{"compound": "Pd₂LaSb₂(112) surface", "space_group": "P4/nmm", "method": "r2SCAN", "electron work function [eV]": 4.12}